formula  symmetry  system  theory  result
rhombohedral As1 Cu1 Ge1 Te1  R3m  temperature: 300  Boltzmann equation in the hybrid HSE06  average phonon broadening relative to mode frequency at room temperature from the BTE with the HSE06 hybrid functional 0.92 %; off-diagonal share of the lattice thermal conductivity at room temperature in an HSE06 BTE calculation 0.41 %
tetragonal Hf1 Mn1 O6 Sr2  I4/m  temperature: 300  Boltzmann equation in the hybrid HSE06  average phonon broadening relative to mode frequency at room temperature from the BTE with the HSE06 hybrid functional 2.92 %; off-diagonal share of the lattice thermal conductivity at room temperature in an HSE06 BTE calculation 13.00 %
tetragonal Ag1 Hg2 In1 Se4  I-42m  temperature: 300  Boltzmann equation in the hybrid HSE06  average phonon broadening relative to mode frequency at room temperature from the BTE with the HSE06 hybrid functional 4.75 %; off-diagonal share of the lattice thermal conductivity at room temperature in an HSE06 BTE calculation 9.77 %
CuV2O6  P-1  temperature: 300  Boltzmann equation in the hybrid HSE06  average phonon broadening relative to mode frequency at room temperature from the BTE with the HSE06 hybrid functional 3.01 %; off-diagonal share of the lattice thermal conductivity at room temperature in an HSE06 BTE calculation 9.14 %
cubic Mg3 Ni1 O4  Pm-3m  temperature: 300  Boltzmann equation in the hybrid HSE06  average phonon broadening relative to mode frequency at room temperature from the BTE with the HSE06 hybrid functional 0.94 %; off-diagonal share of the lattice thermal conductivity at room temperature in an HSE06 BTE calculation 1.71 %
orthorhombic Co1 Cu1 N2 Sr2  Pmmm  temperature: 300  Boltzmann equation in the hybrid HSE06  average phonon broadening relative to mode frequency at room temperature from the BTE with the HSE06 hybrid functional 1.16 %
Gd2SnI2  P-3m1  temperature: 300  Boltzmann equation in the hybrid HSE06+D3  average phonon broadening relative to mode frequency at room temperature from the BTE with the HSE06 hybrid functional 0.77 %; off-diagonal share of the lattice thermal conductivity at room temperature in an HSE06 BTE calculation 1.35 %
SrCrReO6  P312  temperature: 300  Boltzmann equation in the hybrid HSE06  average phonon broadening relative to mode frequency at room temperature from the BTE with the HSE06 hybrid functional 1.67 %; off-diagonal share of the lattice thermal conductivity at room temperature in an HSE06 BTE calculation 3.66 %
anti-Ruddlesden–Popper Ca4As2O  I4/mmm  temperature: 300  Boltzmann equation in the hybrid HSE06  average phonon broadening relative to mode frequency at room temperature from the BTE with the HSE06 hybrid functional 13.66 %
triclinic F11 Li4 O1 V3  P1  temperature: 300  Boltzmann equation in the hybrid HSE06  average phonon broadening relative to mode frequency at room temperature from the BTE with the HSE06 hybrid functional 6.59 %; off-diagonal share of the lattice thermal conductivity at room temperature in an HSE06 BTE calculation 42.61 %
sigma-Ni2P2O7  P21/c  temperature: 300  Boltzmann equation in the hybrid HSE06  average phonon broadening relative to mode frequency at room temperature from the BTE with the HSE06 hybrid functional 3.70 %; off-diagonal share of the lattice thermal conductivity at room temperature in an HSE06 BTE calculation 17.00 %
SrAg2GeS4  I222  temperature: 300  Boltzmann equation in the hybrid HSE06  average phonon broadening relative to mode frequency at room temperature from the BTE with the HSE06 hybrid functional 13.31 %
rock-salt MnO  Fm-3m  temperature: 300  Boltzmann equation in the hybrid HSE06  average phonon broadening relative to mode frequency at room temperature from the BTE with the HSE06 hybrid functional 4.64 %
triclinic O3 Pd1 V1  P-1  temperature: 300  Boltzmann equation in the hybrid HSE06  average phonon broadening relative to mode frequency at room temperature from the BTE with the HSE06 hybrid functional 2.66 %; off-diagonal share of the lattice thermal conductivity at room temperature in an HSE06 BTE calculation 4.04 %
monoclinic Sc2 Sn1 Te4  C2/m  temperature: 300  Boltzmann equation in the hybrid HSE06  average phonon broadening relative to mode frequency at room temperature from the BTE with the HSE06 hybrid functional 3.86 %; off-diagonal share of the lattice thermal conductivity at room temperature in an HSE06 BTE calculation 12.21 %
Na4Cu3FeO8  R-3m  -  Boltzmann equation in the hybrid HSE06  average phonon broadening relative to mode frequency at room temperature from the BTE with the HSE06 hybrid functional 1.30 %